We ran DFT-r2SCAN on amorphous Ga0.52Zn0.19Si0.17In0.12O1.49 (remark: a learned potential made the glass) and found that its static dielectric constant is 11.0. When amorphous Hf76Al18La6 oxynitride with 24% N is calculated with DFT-r2SCAN (remark: a learned potential made the glass), the static dielectric constant is 20.0. When amorphous Zr40Hf32Al28 oxynitride with 17% N is calculated with DFT-r2SCAN (remark: a learned potential made the glass), the static dielectric constant is 18.9. We ran DFT-r2SCAN on amorphous Si0.56Ba0.31Ca0.13O1.254N0.204 (remark: a learned potential made the glass) and found that its static dielectric constant is 10.0. When amorphous (SiO2)0.53(CaO)0.27(TiO2)0.2 is calculated with DFT-r2SCAN (remark: a learned potential made the glass), the static dielectric constant is 9.17. We ran DFT-r2SCAN on amorphous (Al2O3)0.639(CaO)0.197(GeO2)0.164 (remark: a learned potential made the glass) and found that its static dielectric constant is 10.2. When amorphous (SiO2)0.61(ZnO)0.39 is calculated with DFT-r2SCAN (remark: a learned potential made the glass), the static dielectric constant is 6.03. We ran DFT-r2SCAN on amorphous Ge31As22Sn5Se42 (remark: a learned potential made the glass) and found that its static dielectric constant is 18.0.